Compound	Space group	Case	Functional	Remark	Result
CuNbSe3	R-3, rhombohedral	-	PBEsol+DMFT	-	max. long-lived d moment (PM state) 0.031 Bohr magnetons; largest equal-time local magnetic moment of any d shell 1.686 Bohr magnetons; quasiparticle mass enhancement 1/Z 1.044
MoNi3	Pmmn, orthorhombic	-2.4% (010) biaxial strain	PBEsol+DMFT	-	max. long-lived d moment (PM state) 0.172 Bohr magnetons; largest equal-time local magnetic moment of any d shell 1.788 Bohr magnetons; quasiparticle mass enhancement 1/Z 1.333
Mo3Pt5	P4/mmm, tetragonal	-	PBEsol+DMFT	-	max. long-lived d moment (PM state) 0.163 Bohr magnetons; largest equal-time local magnetic moment of any d shell 1.774 Bohr magnetons; quasiparticle mass enhancement 1/Z 1.085
CrNi2S4	P-1	-	PBEsol+DMFT	not the ground state	max. long-lived d moment (PM state) 1.968 Bohr magnetons; largest equal-time local magnetic moment of any d shell 2.587 Bohr magnetons
SrCuTeO6	P-31c, trigonal	under biaxial strain of +2.4% in the (0001) plane, other dimensions fixed	PBEsol+DMFT	-	max. long-lived d moment (PM state) 0.249 Bohr magnetons; largest equal-time local magnetic moment of any d shell 0.971 Bohr magnetons; quasiparticle mass enhancement 1/Z 1.254
MnRhBi3	Cmmm	-	PBEsol+DMFT	-	max. long-lived d moment (PM state) 4.046 Bohr magnetons; largest equal-time local magnetic moment of any d shell 4.117 Bohr magnetons
CrSn2	I4/mcm, tetragonal	-	PBEsol+DMFT	-	max. long-lived d moment (PM state) 1.027 Bohr magnetons; largest equal-time local magnetic moment of any d shell 2.260 Bohr magnetons; quasiparticle mass enhancement 1/Z 1.954
RbCrSe2	R-3m, rhombohedral	-	PBEsol+DMFT	-	max. long-lived d moment (PM state) 3.234 Bohr magnetons; largest equal-time local magnetic moment of any d shell 3.429 Bohr magnetons
Cr8InGa	P4/m, tetragonal	applied [110]–[001] shear of +3%	PBEsol+DMFT	-	max. long-lived d moment (PM state) 0.231 Bohr magnetons; largest equal-time local magnetic moment of any d shell 2.017 Bohr magnetons; quasiparticle mass enhancement 1/Z 1.334
Sc4CoCu3	P4/mmm, tetragonal	-3.6% (001) biaxial strain	PBEsol+DMFT	-	max. long-lived d moment (PM state) 0.253 Bohr magnetons; largest equal-time local magnetic moment of any d shell 1.406 Bohr magnetons; quasiparticle mass enhancement 1/Z 1.153
CuMoFe2Pt4	P4/mmm	-	PBEsol+DMFT	-	max. long-lived d moment (PM state) 2.600 Bohr magnetons; largest equal-time local magnetic moment of any d shell 2.820 Bohr magnetons
MoAu5	P2/m, monoclinic	-	PBEsol+DMFT	-	max. long-lived d moment (PM state) 2.055 Bohr magnetons; largest equal-time local magnetic moment of any d shell 2.672 Bohr magnetons